First-principles data

With DFT-r2SCAN, we obtain for a Ga atom (bonded to 4 O; 2.88 Å from the defect) at interstitial H (charge -1; as H on metal; nearest metals In at 1.8 Å, Zn at 2.0 Å, Ga at 2.9 Å, Ga at 3.0 Å and Ga at 3.2 Å) in non-crystalline InGaZnO$_4$ (remark: such values missed their lab check; a learned potential made the glass; usually not the lowest form at this charge; includes a lasting rearrangement of the glass) a ⁷¹Ga C_Q of 13.4 MHz and an electric-field-gradient (EFG) asymmetry η of 0.74.